At the r²SCAN+rVV10 level, the removal of one surface atom as GeH2(g) on Ge(100)-(2×1) surface with every dimer terminated by one H per atom, loaded with 2.3 HCl/nm² (1.28 nm² supercell) (remark: not checked against measurements; a rebuilt layer, which a real surface needn't reach; an upper bound) shows a removal energy (at the easiest site found, with any ligands taken from the surface) of 2.73 eV.
At the r²SCAN+rVV10 level, the removal of one surface atom as SrF2(g) on initially bare tetragonal SrTiO3(001), SrO-ended, after adsorbing 9.9 HF per nm² (1.21 nm² cell) (remark: not checked against measurements; a rebuilt layer, which a real surface needn't reach; an upper bound) shows a removal energy (at the easiest site found, with any ligands taken from the surface) of 4.65 eV.
At the RPBE//r²SCAN+rVV10 level, the removal of one surface atom as AlF3(g) on initially bare α-Al2O3(0001), after adsorbing 7.3 HF per nm² (1.37 nm² cell) (remark: not checked against measurements; a rebuilt layer, which a real surface needn't reach; an upper bound) shows a removal energy (at the easiest site found, with any ligands taken from the surface) of 2.59 eV.
According to RPBE//r²SCAN+rVV10, the removal of one surface atom as SiF(g) on Si(111), with one OH on each top Si atom, after replacing 5.2 OH per nm² by F (1.15 nm² cell) (remark: not checked against measurements; an upper bound) has a removal energy (at the easiest site found, with any ligands taken from the surface) of 4.99 eV.
According to rev-vdW-DF2//r²SCAN+rVV10, the removal of one surface atom as Au(g) on initially unpassivated gold (100) surface with sulfur adsorbed to an areal density of 0.7 atoms/nm² (1.34 nm² supercell) (remark: not checked against measurements; an upper bound) has a removal energy (at the easiest site found, with any ligands taken from the surface) of 3.61 eV.
At the RPBE//r²SCAN+rVV10 level, the removal of one surface atom as SiH(g) on monolayer-H-terminated 4H-SiC(0001̄), one H per surface C atom, after adsorbing 4.1 H per nm² (0.98 nm² supercell) (remark: not checked against measurements; a rebuilt layer, which a real surface needn't reach; an upper bound; on the hexagonally stacked one of this polytype's two terraces) shows a removal energy (at the easiest site found, with any ligands taken from the surface) of 8.36 eV.
At the RPBE//r²SCAN+rVV10 level, the removal of one surface atom as NF3(g) on ZrN(100) + 14.3 F/nm² (adsorbed on the bare surface) (0.84 nm² supercell) (remark: not checked against measurements; a rebuilt layer, which a real surface needn't reach; an upper bound; its electronic state is in doubt; the slab may be too thin) shows a removal energy (at the easiest site found, with any ligands taken from the surface) of 10.42 eV.
According to RPBE//r²SCAN+rVV10, the removal of one surface atom as W(g) on initially bare W(110), after adsorbing 7.1 N per nm² (0.85 nm² cell) (remark: not checked against measurements; an upper bound) has a removal energy (at the easiest site found, with any ligands taken from the surface) of 7.42 eV.
According to r²SCAN+rVV10, the removal of one surface atom as PBr3(g) on InP(110) + 5.4 Br/nm² (adsorbed on the bare surface) (1.47 nm² supercell) (remark: not checked against measurements; a rebuilt layer, which a real surface needn't reach; an upper bound) has a removal energy (at the easiest site found, with any ligands taken from the surface) of 4.51 eV.
According to HSE06//r²SCAN+rVV10, the removal of one surface atom as NH3(g) on GaN(101̄0) terminated by one NH₂ per top Ga and one H per top N, loaded with 1.0 HCl/nm² (0.99 nm² supercell) (remark: not checked against measurements; an upper bound) has a removal energy (at the easiest site found, with any ligands taken from the surface) of 0.22 eV.
At the r²SCAN+rVV10 level, the removal of one surface atom as GaH3(g) on initially bare GaAs(110), after adsorbing 4.4 H per nm² (1.35 nm² cell) (remark: not checked against measurements; an upper bound) shows a removal energy (at the easiest site found, with any ligands taken from the surface) of 4.47 eV.
At the r²SCAN+rVV10 level, the removal of one surface atom as NH3(g) on initially clean β-Si₃N₄(101̄0) surface after adsorption of 3.0 HBr molecules per nm² (1.32 nm² supercell) (remark: not checked against measurements; a rebuilt layer, which a real surface needn't reach; an upper bound) shows a removal energy (at the easiest site found, with any ligands taken from the surface) of 9.81 eV.
At the r²SCAN+rVV10 level, the removal of one surface atom as AlI3(g) on initially unpassivated aluminum (100) surface with iodine adsorbed to an areal density of 6.3 atoms/nm² (1.27 nm² supercell) (remark: not checked against measurements; a rebuilt layer, which a real surface needn't reach; an upper bound) shows a removal energy (at the easiest site found, with any ligands taken from the surface) of 2.60 eV.
According to rev-vdW-DF2//r²SCAN+rVV10, the removal of one surface atom as NO(g) on initially bare cubic TaN(100), after replacing 1.3 N per nm² by 2 O each (0.77 nm² cell) (remark: not checked against measurements; a rebuilt layer, which a real surface needn't reach; an upper bound; r2SCAN+rVV10's magnetism here may be an artefact; the starting surface has a lower form) has a removal energy (at the easiest site found, with any ligands taken from the surface) of 8.56 eV.
According to r²SCAN+rVV10, the removal of one surface atom as WO2Cl2(g) on initially clean monoclinic WO₃(001) with 1.8 O per nm² each replaced by 2 Cl (1.08 nm² supercell) (remark: not checked against measurements; an upper bound) has a removal energy (at the easiest site found, with any ligands taken from the surface) of 3.62 eV.
According to rev-vdW-DF2//r²SCAN+rVV10, the removal of one surface atom as Ir(g) on initially unpassivated iridium (100) surface with sulfur adsorbed to an areal density of 6.8 atoms/nm² (1.18 nm² supercell) (remark: not checked against measurements; an upper bound) has a removal energy (at the easiest site found, with any ligands taken from the surface) of 8.39 eV.